DFT results

the aqueous cleavage of the Si-O bond of Si(OSiH3)2(OH)-OSiH3 (a cluster model of SiO2) by HF with HCl, 3 further explicit waters, etchant at 1 mol/L, its parts already together, associative path; ωB97M-V/C-PCM//B3LYP-D4 (remark: this method missed its lab check); G(product complex) − G(separated reactants) at 25 °C 10.6 kJ mol⁻¹
amorphous InGaO_x (In/Ga = 1/1), O atom (bonded to 3 In; 3.49 Å from the defect) at an O vacancy (charge +2; the missing O was bonded to 3 In; nearest metals In at 1.9 Å, In at 2.3 Å, In at 2.4 Å, In at 3.1 Å and Ga at 3.2 Å); r2SCAN (remark: such values missed their lab check; a learned potential made the glass); ¹⁷O quadrupole coupling constant (C_Q) 5.76 MHz; quadrupole asymmetry parameter η 0.26
single Mo-for-Ta substitution 3.3 Å under the terminating Si plane of TaSi2(10-12); RPBE on rescaled rev-vdW-DF2 geometries (remark: the same calculation in rev-vdW-DF2 missed its lab check on pure metals); Mo_Ta defect formation energy with chemical potentials from solid Mo and solid Ta 0.12 eV; segregation energy E_seg with respect to the same type of site at a depth of 4.2 Å (negative if this site is favoured) -0.04 eV
OH-functionalized amorphous SiO2 at 4.1 OH/nm², etch step (*O)3SiF + CF2(g) → (*O)2SiF-CF2-*O (CF2 inserting into the Si-O back bond), at a site with one Si that starts bonded to F at 1.56, O at 1.61, O at 1.62 and O at 1.63 Å, whose 1.61 Å bond breaks, 1.45 nm² cell; HSE06-D3(BJ)//r²SCAN+rVV10 with a ωB97M-V cluster correction (remark: not checked against measurements; one patch of a glass that a learned potential made; one site of one small amorphous model; the surface is metastable, as it has a lower form); adsorption energy of the pre-reaction complex (negative if exothermic) -0.38 eV; reaction energy from separated reactants to product -0.44 eV
1,2,4-triazole adsorbed on diamond(100)-(2×1), with one H on each dimer atom, associative (non-dissociative) adsorption at 0.99 nm⁻²; RPBE-D3//r²SCAN+rVV10 (remark: not checked against measurements); binding energy to the surface (negative if bound) -0.30 eV
gaseous ClCN, name: cyanogen chloride; r²SCAN-D4//ωB97X-D3(BJ) (remark: this method's mean absolute error is over its lab check's limit); vertical ionization energy 12.18 eV; adiabatic electron affinity (AEA) 1.06 eV
disilicon dinitride oxide (Si2ON2) (space group #36), Cl incorporated on the O sublattice (Cl_O); r2SCAN (remark: this charge state isn't settled); net atomic charge of Cl from Bader analysis, defect charge state -2 -0.79 e
Y-substituted wurtzite Al0.75Sc0.25N (16.7% cation-site substitution), (0001) film, +1% biaxial strain, Al28Sc12Y8N48 SQS cell, homogeneous polarization switching via the h-BN-like structure; r2SCAN; Ps = ΔP/2 along the c axis 94.2 μC/cm²